Simulation summary

[rev-vdW-DF2] the reaction Ru(Cp)* + O* → Ru(cyclo[CCHCHCHCH])* + OH* on Ru(0001) (remark: this method missed its lab check): E_act vs. separately adsorbed reactants = 1.83 eV
[RPBE//rev-vdW-DF2] adsorbed BI + adsorbed H → adsorbed HI + adsorbed B over Mo(321) (remark: only an estimate, as no saddle converged; the top lies below the separated reactants or products): E_act vs. separately adsorbed reactants = 0.59 eV
[optB88-vdW//rev-vdW-DF2] the reaction CH3CH2OH* + Cl* → CH3CH2O* + HCl* on Rh(111) precovered with 6.0 Cl per nm², 1.01 nm² cell (remark: the same calculation in rev-vdW-DF2 missed its lab check on clean surfaces' barriers): E_act vs. separately adsorbed reactants = 1.58 eV, activation energy of the reverse reaction from the separately adsorbed products = 0.59 eV, difference in gas-referenced transition-state energy between the covered and clean surfaces (covered − clean) = 0.27 eV